Compound; Symmetry; System; Theory; Remark; Result
α-Al2O3; R-3c; C on O's site next to N on O's site, charge 0, spin 1/2, about C1 symmetry, nucleus: C with 1 N at 1.54 Å and 3 Al at 1.94 to 2.04 Å, part of the defect and with the most spin; HSE; -; "isotropic HFCC for ¹³C 49.4 MHz; ¹³C anisotropic hyperfine parameter b (A∥ = a + 2b) 61.4 MHz; local spin population from Voronoi analysis 0.624 electrons; s-orbital spin population in the atom's PAW sphere 0.018 electrons; p contribution to the site's PAW-sphere spin magnetisation 0.333 electrons"
dissociation step *CH3CO → *CH3 + *CO on the (321) facet of Mo; -; -; r²SCAN+rVV10//rev-vdW-DF2; the same calculation in rev-vdW-DF2 missed its lab check; Ea from the adsorbed reactant 1.35 eV